Computed values

Ca2 O4 Sn1 (Pbam, no. 55), (001)-plane biaxial strain: +1.5% by DFT-r2SCAN (remark: without LO-TO splitting) => highest zone-center phonon frequency 609 cm-1
Hg4MnSe2Te3 (Imm2) by PET-OMat-S (machine-learned potential) (remark: not the ground state) => shear modulus (Hill average) 13.04 GPa, Young's modulus (Hill average) 34.99 GPa, Poisson's ratio (Hill average) 0.342, longitudinal speed of sound in a polycrystal 2.791 km/s, transverse speed of sound in a polycrystal 1.367 km/s, elastic Debye temperature 142.1 K